Simulation summary

TlV2Se2F (P4/mmm) by DFT-r2SCAN -> largest local moment 2.04 Bohr magnetons, μ_0M_s 0.00 T, FM stabilisation energy against the most favourable competing order -351.7 meV per magnetic atom
NaTl2YF6 (Fm-3m) by DFT-PBE -> E_f -2.90 eV per atom
Tl2AgAsS4 (I-42m), gap: HSE06, wavelength: 589, thickness: 500 by r²SCAN+rVV10 -> calculated Kane energy at the minimum direct band gap 0.00 eV
SrCaRh4B4 (F222) by DFT-r2SCAN -> calculated bandgap 0.00 eV
MnNiBi (F-43m) by DFT-r2SCAN -> largest local moment 4.02 Bohr magnetons, μ_0M_s 0.87 T, unsigned degree of spin polarisation at EF 40 %, FM stabilisation energy against the most favourable competing order 131 meV per magnetic atom
CsNaO (P4/nmm) by DFT-r2SCAN -> V/N 21.4 Å³ per atom
RhGeTe (P21/c) by DFT-r2SCAN -> V/N 20.1 Å³ per atom
MgVF4 (I41md) by r²SCAN+U -> largest local moment 2.26 Bohr magnetons, μ_0M_s 0.00 T, FM stabilisation energy against the most favourable competing order -1 meV per magnetic atom